formula  space group  functional  result
MnIn17Mo3O36  P1  DFT-HSE06  calculated bandgap energy 2.97 eV
monoclinic Cu3S36Ta22  #8  DFT-r2SCAN  density ρ 7.95 g/cm3; energy above the lowest-energy combination of other phases 50 meV atom⁻¹; E_coh 5.94 eV atom⁻¹; density of states at the Fermi energy 0.28 per eV per atom
orthorhombic MgB2O4 (magnesium metaborate)  #60  DFT-HSE06  calculated Eg^dir 7.37 eV
tetragonal Ba10Bi4O3  #139  r²SCAN+rVV10  elongation of the Wulff polyhedron 1; Wulff shape flatness 1.11; proportion of the equilibrium particle surface occupied by the dominant facet type 27 %; average surface energy of the equilibrium crystal shape 0.509 J/m^2; formation energy of a 5 nm nanoparticle -1.598 eV atom⁻¹; particle sphericity from the Wulff construction 0.93